## MgNiSc₂ [P4/mmm]
r2SCAN meta-GGA results
cell volume per atom: 19.7 A^3/atom

## GaNiO₆Sc₂ [R3]
PBEsol+SOC results
magnetic moment per atom: 0.10 μB per atom